Computed values

According to DFT-HSE06, a Cu substitutional in germanium (Ge) (at the measured lattice, charge 0, spin 1/2, about Cs symmetry, nucleus: Cu with 4 Ge at 2.30 to 2.38 Å, part of the defect and with the most spin) (remark: transition-metal guests' couplings missed their lab check; probably depends on the cell's size; sensitive to the k-mesh; much of the isotropic part may be the PAW potential's error; rough, as it's sensitive to the k-mesh; the orbital term is left out, and may be large) has a ⁶³Cu principal hyperfine coupling constant (smallest in magnitude) of 40.4 MHz, a principal value of A(⁶³Cu) with the second-largest magnitude of -42.7 MHz, a largest-magnitude principal ⁶³Cu HFCC of -115 MHz and a core-electron part A$_{1c}$ of the ⁶³Cu contact hyperfine coupling of -13.2 MHz.